{"compound": "gaseous SiS2⁻", "system": "doublet, anion of: silicon disulfide", "method": "ωB97X-D3(BJ)", "Hirshfeld charge on the Si atom [e]": 0.02, "Hirshfeld charge on each S atom [e]": -0.51, "Hirshfeld spin population on the Si atom": 0.58, "Hirshfeld spin population on each S atom": 0.21}
{"compound": "the gas-phase reaction Sb(OiPr)3 + NH3 → Sb(NH2)(OiPr)2 + iPrOH", "method": "r²SCAN-D4//PBE0-D3(BJ)", "remark": "not checked against measurements", "reaction enthalpy at 298 K [kJ/mol]": 36.1}
{"compound": "GaN (space group P63mc) doped with 2.7×10²¹ cm⁻³ Cd (6.25% of the Ga sublattice)", "system": "neutral dopants in a periodic supercell, undoped r2SCAN lattice parameters, without SOC", "method": "HSE06 on r²SCAN geometries", "remark": "not checked against measurements; its carriers are neither clearly free nor bound", "magnetic moment per dopant [μB]": 1, "magnetic moment on Cd [μB]": 0.07, "magnetic moment on Cd's neighbors [μB]": 0.72}
{"compound": "non-crystalline In–Ga–Zn oxide with [In]:[Ga]:[Zn] = 2:1:3", "system": "O atom (bonded to 1 In, 1 Ga and 2 Zn; 3.01 Å from the defect) at an O vacancy (charge +2; the missing O was bonded to 2 In, 1 Ga and 1 Zn; nearest metals In at 2.4 Å, In at 2.5 Å, Zn at 2.6 Å, Ga at 2.8 Å and Zn at 2.9 Å)", "method": "HSE06 on r²SCAN geometries", "remark": "such values missed their lab check; a learned potential made the glass; the sign means little, as η is near 1", "quadrupole coupling C_Q of ¹⁷O [MHz]": -1.54}
{"compound": "the second transition state in the aqueous cleavage of the Si-N bond of Si(SiH3)(NH2)2-NHSiH3 (a cluster model of silicon-rich nitride) by HF with H3O⁺", "system": "3 further explicit waters, etchant at 1 mol/L, its parts already together, associative path; at this point: Si-O forms", "method": "B3LYP-D4/C-PCM", "Si-N distance (bond to the leaving group) [Å]": 1.743, "magnitude of the imaginary frequency [cm-1]": 106, "Si-O distance (forming bond) [Å]": 2.360, "angle between the forming bond and the bond to the leaving group [degrees]": 85}
{"compound": "gaseous Ru(PhEt)(chd)", "system": "PhEt: ethylbenzene, chd: 1,3-cyclohexadiene", "method": "PBE0-D3(BJ)", "dipole moment [D]": 1.98, "HOMO energy [eV]": -5.34, "calculated HOMO-LUMO gap [eV]": 5.06, "zero-point energy [kJ/mol]": 745.1, "standard entropy at 298 K [J/(mol K)]": 487, "harmonic wavenumber of the strongest infrared band [cm-1]": 3016}
{"compound": "Lu-doped wurtzite Al0.67Sc0.33N with Lu on 12.5% of cation sites", "system": "cell and ions relaxed to zero stress, single Al26Sc16Lu6N48 SQS cell", "method": "r²SCAN+rVV10", "longitudinal sound speed along c at open circuit [km/s]": 7.31}
{"compound": "adsorbate-free CoSi2(111) cut to expose an intact Si-Co-Si sandwich layer", "system": "Si atom (bonded to H and 3 N) of intact adsorbed SiH(NMe2)3, surface coverage 0.91 nm⁻²", "method": "r²SCAN ΔSCF on r²SCAN+rVV10 geometries", "remark": "its lab check passed, but had no case like this; at best metastable, as a reacted form is lower", "initial-state part of the Si 2p3/2 shift (relative to the substrate's own line) [eV]": 1.73}
{"compound": "isolated W adatom on W(110) with in-surface Ga at a concentration of 1/4 ML", "method": "RPBE", "remark": "the same calculation in r2SCAN+rVV10 missed its lab check on metal adatoms; the added element's arrangement is assumed", "adsorption energy from the free atom (negative if bound) [eV]": -5.944}
{"compound": "isolated Mo adatom on Mo(110) biaxially stretched by 3%", "method": "r²SCAN+rVV10", "distance to the nearest Mo atom (at its lowest site) [Å]": 2.38, "height above the clean surface's outermost atom (at its lowest site) [Å]": 1.76, "Bader charge (at its lowest site) [e]": -0.15, "magnitude of its Hirshfeld spin moment (at its lowest site) [μB]": 0.00}
{"compound": "Nd-doped wurtzite AlN with Nd on 25% of cation sites", "system": "zero stress, one Al36Nd12N48 special quasirandom structure (SQS), single-domain", "method": "r²SCAN+rVV10", "remark": "this method missed its lab check", "piezoelectric constant d33 [pm/V]": 8.1, "piezoelectric constant d31 [pm/V]": -4.0, "piezoelectric constant d15 [pm/V]": -7.5, "piezoelectric constant d33,f of a clamped film (along c) [pm/V]": 5.01}
{"compound": "NiSi2", "space_group": "Fm-3m", "system": "Si vacancy", "method": "PBEsol + dilute-defect thermodynamics", "remark": "the same calculation in r2SCAN missed its lab check on diffusion in compounds; which defect holds an off-stoichiometry is unsure", "effective (Arrhenius) formation energy at 300 °C (stoichiometric crystal) [eV]": 0.75, "effective (Arrhenius) formation energy at 300 °C (0.2 at.% excess Ni) [eV]": 0.45, "effective (Arrhenius) formation energy at 300 °C (0.2 at.% excess Si) [eV]": 1.17}
{"compound": "CH3NH2 adsorbed on the Al/Co-terminated CoAl(110) surface", "method": "r²SCAN+rVV10//rev-vdW-DF2", "remark": "the same calculation in rev-vdW-DF2 missed its lab check; the slab's lower magnetic state isn't used", "adsorption energy (negative if bound) [eV]": -1.29, "formation energy (against CH4(g), NH3(g) and H2(g)) [eV]": -0.14}
{"compound": "electron-induced ion-pair dissociation of gaseous CuCl(NH3) into NH3⁺ and CuCl⁻", "method": "PBE0-D3(BJ)//ωB97X-D3(BJ)", "remark": "not checked against measurements", "thermochemical threshold energy at 0 K [eV]": 10.40}
{"compound": "alpha-Al2O3", "space_group": "R-3c", "system": "interstitial Zn", "method": "G0W0@r²SCAN + r²SCAN relaxation energies", "remark": "a lower state may be missing; the host's gap may be too narrow; not converged with the cell's size; not checked against measurements", "transition level above valence band (+2/0) [eV]": 7.56, "transition level above valence band (0/-2) [eV]": 8.53}
{"compound": "diamond cubic Si", "system": "substitutional I dopant (ISi), q = +1, without phonon-carrier scattering", "method": "HSE06 (partly with r²SCAN force constants) + T-matrix and Boltzmann transport", "remark": "the same calculation in r2SCAN missed its lab check on dopants that give free carriers; rough, as its electronic state depends on the k-points", "lattice thermal conductivity at 300 K (1e17 defects/cm³) [W/(m K)]": 172, "lattice thermal conductivity at 300 K (1e18 defects/cm³) [W/(m K)]": 162, "lattice thermal conductivity at 300 K (1e19 defects/cm³) [W/(m K)]": 123, "lattice thermal conductivity at 300 K (1e20 defects/cm³) [W/(m K)]": 57.8}
{"compound": "rutile TiO2", "system": "Ti-site Zr (ZrTi), defect charge of 0", "method": "DFT (r2SCAN)", "Bader charge of O (mean over 6 atoms 2.1 Å from the defect's centre) [e]": -1.21, "Bader charge of Ti (mean over 2 atoms 3.0 Å from the defect's centre) [e]": 2.33, "Bader charge of O (mean over 4 atoms 3.5 Å from the defect's centre) [e]": -1.18, "Bader charge of O (mean over 3 atoms 3.6 Å from the defect's centre) [e]": -1.17}
{"compound": "hexagonal La2O3", "system": "native O interstitial (O_i), charge +1, spin 1/2, about Ci symmetry, nucleus: La with 7 O at 2.28 to 2.73 Å, 2.55 Å from the atom with the most spin, mean of 2 alike", "method": "PBEsol on HSE06 geometries", "remark": "this charge is never the stable one; the isotropic part lacks core polarization", "isotropic ¹³⁹La hyperfine coupling a [MHz]": 3.17, "axial ¹³⁹La hyperfine coupling b (A∥ = a + 2b) [MHz]": 23.6}
{"compound": "F-covered monoclinic HfO2(-111), 18.3 F atoms/nm²", "system": "reaction Hf(acac)3* + F* → Hf vacancy + HfF(acac)3(g) at a top Hf atom (originally bonded to already come out onto the surface, 6.3 Å from its site, and has 6 F), rebuilt surface, 1.31 nm² simulation cell", "method": "ωB97M-V//r²SCAN+rVV10", "remark": "not checked against measurements; crowded by its periodic images; the surface has many rebuilt forms, and lower ones may exist; the surface is metastable, as it has a lower form", "desorption energy of the etch product [eV]": 4.63}
{"compound": "SiC", "space_group": "P6_3mc", "system": "arsenic substituting for silicon at a (0001) quadruple Shockley-type stacking fault, (4,4) in Zhdanov notation,, 4H, Zhdanov indices toward the Si-face, defect charge +1, vs. its bulk cubic site on the low-energy side of the polar SF", "method": "HSE06 on r²SCAN geometries (VASP)", "remark": "not checked against measurements; uncertain by about 0.01 eV from the potential step across the fault", "site energy (0.9 Å from the fault's middle towards the anion face, in hexagonal stacking) [eV]": 0.132, "site energy (1.6 Å from the fault's middle towards the cation face, in cubic stacking) [eV]": 0.123, "site energy (3.5 Å from the fault's middle towards the anion face, in cubic stacking) [eV]": 0.089}
{"compound": "an isolated pair of neutral Si and Mo atoms", "system": "lowest electronic state found, the interaction energy over the bare nuclei's repulsion", "method": "scalar-relativistic r²SCAN", "remark": "not checked against measurements", "screening function (1.8 Å apart)": 4.7e-05, "screening function (2 Å apart)": -0.000384, "screening function (2.2 Å apart)": -0.000541}
{"compound": "InP(100)-(2×2), ending in P dimers with one H each", "system": "band of the bend of PH bonded to two In and P (the lower in wavenumber of 2 such; 4 modes per cell), supercell cross-section 1.4 nm²", "method": "rev-vdW-DF2", "remark": "not checked against measurements", "infrared intensity (per cell, field normal to the surface) [km/mol]": 0.1}
{"compound": "adsorbate cyclo[C(CH2CH3)(SiCl3)CHCHCHCH] on a NiSi(111) slab with Ni and Si both in the terminating layer", "method": "r²SCAN+rVV10//rev-vdW-DF2", "remark": "the same calculation in rev-vdW-DF2 missed its lab check on binding energies", "harmonic free energy of adsorption at 10 Pa (200 °C) [eV]": -0.51, "harmonic free energy of adsorption at 10 Pa (300 °C) [eV]": -0.18, "harmonic free energy of adsorption at 10 Pa (400 °C) [eV]": 0.15}
{"compound": "clean Si0.75Ge0.25(001)-(2×1) surface of a layer commensurate with the silicon lattice (−1.0% in-plane strain)", "system": "reaction C (adatom) + Si (top layer) → C (top layer) + Si (adatom) (an adatom's exchange into the top layer), periodic surface cell, 2.36 nm²", "method": "rev-vdW-DF2//r²SCAN+rVV10", "remark": "not checked against measurements; one random arrangement of the alloy", "reaction energy [eV]": -0.27}
{"compound": "gas-phase dissociative ionization e⁻ + SiMe3(OiPr) → SiMe2(OiPr) + CH3⁺ + 2 e⁻", "method": "PBE0-D3(BJ)//ωB97X-D3(BJ)", "remark": "not checked against measurements", "thermochemical threshold energy at 0 K [eV]": 13.81}
{"compound": "Pt3Sb2", "space_group": "Ibam", "system": "r²SCAN geometry, c < a < b setting", "method": "DFT-PBEsol", "product ρλ of resistivity and mean free path (constant mean free path, along a) [×10⁻¹⁶ Ω m²]": 27.2, "product ρλ of resistivity and mean free path (constant mean free path, along b) [×10⁻¹⁶ Ω m²]": 20.9, "product ρλ of resistivity and mean free path (constant mean free path, along c) [×10⁻¹⁶ Ω m²]": 21.7, "product ρλ of resistivity and mean free path (constant mean free path, from the conductivity's mean over directions) [×10⁻¹⁶ Ω m²]": 22.9}
{"compound": "non-crystalline In–Ga–Zn oxide with [In]:[Ga]:[Zn] = 3:1:2", "system": "O atom (bonded to 1 In, 1 Ga and 2 Zn; 2.79 Å from the defect) at an O vacancy holding two H (charge +2; as one H on metal and a hydroxyl; the missing O was bonded to 1 In, 1 Ga and 2 Zn; nearest metals Zn at 1.7 Å, Ga at 2.0 Å, Zn at 2.1 Å, In at 3.0 Å and Ga at 3.4 Å)", "method": "DFT (r2SCAN)", "remark": "not checked against measurements; a learned potential made the glass; includes a lasting rearrangement of the glass; without the cell's charged background, about 0.2 eV higher per unit of positive charge; with the core hole its sign may differ", "initial-state O 1s binding-energy shift (relative to its element's mean in the defect-free film) [eV]": 0.53, "initial-state O 1s binding-energy shift (relative to the same atom without the defect) [eV]": 0.05}
{"compound": "the reaction Ru(PF3)5(g) + 15 chd(g) → Ru(s) + 15 C6H6(g) + 5 PH3(g) + 15 HF(g)", "system": "chd: 1,3-cyclohexadiene", "method": "RPBE//rev-vdW-DF2", "remark": "this method missed its lab check, putting depositions too far uphill", "electronic reaction energy [eV]": 2.73, "reaction free energy with each gas at 1 bar (200 °C) [eV]": -11.74, "reaction free energy with each gas at 1 bar (300 °C) [eV]": -14.34, "reaction free energy with each gas at 1 bar (400 °C) [eV]": -16.96}
{"compound": "an O vacancy near the interface of Al2O3 on Al0.25Ga0.75N(0001)", "system": "1.1 Å into the amorphous Al2O3 from interface 1, the Ga face, (0001), of Al0.25Ga0.75N against Al2O3, total charge +1, reaction: H in the O vacancy → the vacancy + H on a nearby anion", "method": "hybrid DFT (HSE06)", "remark": "one path at one site in one model; the products have a lower arrangement; not checked against measurements", "reverse barrier [eV]": 0.04, "reaction energy (final less initial state) [eV]": 2.26}
{"compound": "the aqueous cleavage of the Si-O bond of Si(OH)3-OSO2OH (a cluster model of SiO2 in sulfuric acid) by water (helped by H3PO4)", "system": "3 further explicit waters, etchant at 1 mol/L, associative path", "method": "ωB97M-V/SMD//B3LYP-D4", "remark": "this method missed its lab check", "Gibbs energy of the reactant complex relative to the separated reactants (25 °C) [kJ/mol]": -28.1, "Gibbs energy of the first transition state relative to the separated reactants (Si-O forms, 25 °C) [kJ/mol]": 11.0, "Gibbs energy of the intermediate relative to the separated reactants (adduct, 25 °C) [kJ/mol]": -5.0, "Gibbs energy of the second transition state relative to the separated reactants (Si-O breaks and H transfer, 25 °C) [kJ/mol]": -1.7, "Gibbs energy of the product complex relative to the separated reactants (25 °C) [kJ/mol]": -33.0}
{"compound": "NH2/NH-terminated amorphous Si3N4 (4.3 NH2/nm², 4.3 NH/nm²)", "system": "Mo(CO)6 adsorbed on a full inhibitor layer of trichloro(propyl)silane (bound by Si(nPr)Cl3 + H* → SiC3H7Cl2* + HCl; 2.6 per nm²), simulation cell cross-section 1.16 nm²", "method": "transition-state theory on optB88-vdW//r²SCAN+rVV10", "remark": "not checked against measurements; one patch of a glass that a learned potential made; the slab has a lower form; with estimated vibrations", "Arrhenius activation energy of molecular desorption (250 °C) [eV]": 0.70, "log10 of the rate constant of molecular desorption in s⁻¹ (150 °C)": 8.1, "log10 of the rate constant of molecular desorption in s⁻¹ (250 °C)": 9.7, "log10 of the rate constant of molecular desorption in s⁻¹ (350 °C)": 10.8}
{"compound": "gas-phase dissociative ionization e⁻ + MgCpBr → MgCp⁺ + Br + 2 e⁻", "method": "CCSD(T)//ωB97X-D3(BJ)", "remark": "not checked against measurements", "thermochemical threshold energy at 0 K [eV]": 10.83}